- Ga$_{2}$PSb (C2/m): OFR2 (remark: doubtful: it includes the strain energy of another functional's geometry) ΔH$_{f}$ -0.01 eV/atom
- NiCuAl2 (Fm-3m): HSE06 hybrid DFT (remark: doubtful: it includes the strain energy of another functional's geometry) ΔH$_{f}$ -0.49 eV/atom
- wurtzite InN: PET-OMat-S (machine-learned potential) ΔH$_{f}$ 0.03 eV/atom; vs lab value: formation enthalpy = -17.6 kJ/mol (wurtzite, 298 K)
- W2S3 (P21/m): r2SCAN meta-GGA ΔH$_{f}$ -0.60 eV/atom
- Sr2Pd2Ga (C2/c): HSE06 hybrid DFT (remark: doubtful: it includes the strain energy of another functional's geometry) ΔH$_{f}$ -0.77 eV/atom
- GePdSe$_{4}$ (P2/m), nanosheet, 1 ML: HSE06+D3(BJ) (remark: doubtful: it includes the strain energy of another functional's geometry) ΔH$_{f}$ -0.08 eV/atom
- As$_{3}$Ga$_{5}$NP (Imm2): optPBE-vdW (remark: doubtful: it includes the strain energy of another functional's geometry) ΔH$_{f}$ -0.23 eV/atom
- In$_{5}$Mg$_{4}$Zn (P4/mmm): DFT (PBEsol) ΔH$_{f}$ -0.08 eV/atom
- InNiPdZn (F-43m): DFT (PBEsol) ΔH$_{f}$ -0.31 eV/atom
- Bi$_{2}$CuTi$_{4}$ (I4/mcm): MACE-MPA-0 (machine-learned potential) ΔH$_{f}$ -0.19 eV/atom
- AsClTe (P3m1): rVV10 ΔH$_{f}$ -0.44 eV/atom
- Co$_{3}$Ge$_{4}$IrTa$_{4}$ (Pm): PET-OMat-S (machine-learned potential) ΔH$_{f}$ -0.42 eV/atom
- Al$_{3}$Pd$_{4}$Zr (R-3m): DFT (PBEsol) ΔH$_{f}$ -0.82 eV/atom
- IrRhZnSi (F-43m): BEEF-vdW (remark: doubtful: it includes the strain energy of another functional's geometry) ΔH$_{f}$ -0.49 eV/atom
- CaZrO3 (R3c): MS1 (remark: doubtful: it includes the strain energy of another functional's geometry) ΔH$_{f}$ -3.45 eV/atom; vs lab value: CaZrO3 (Pnma): formation enthalpy = -1765.2 kJ/mol (298 K)
- Sr2Ca2SiGe (Imma): r2SCAN+D3(BJ) (remark: doubtful: it includes the strain energy of another functional's geometry) ΔH$_{f}$ -0.60 eV/atom